Computed values

PBEsol run on P21/c Hf₀.₅Zr₀.₅O₂ with 12.5% of the cations replaced by Ga and 12.5% by Ta, σ = 0, single SQS configuration, Hf₁₂Zr₁₂Ga₄Ta₄O₆₄ (remark: not checked against measurements) finished: average high-frequency dielectric constant ε∞ = 5.21